BaCa2Ti3O9 in Cmmm, +1.5% biaxial strain in the (100) plane; PET-OMat-S (machine-learned potential); V/N 12 Å3/atom